[r2SCAN+rVV10] AlAsO3 (No. 148): nearest neighbours (As–O) = 1.81 Å, nearest neighbours (Al–O) = 1.88 Å
[r2SCAN meta-GGA] Ti3Sb (No. 223) (remark: without LO-TO splitting): highest zone-center phonon frequency = 275 cm-1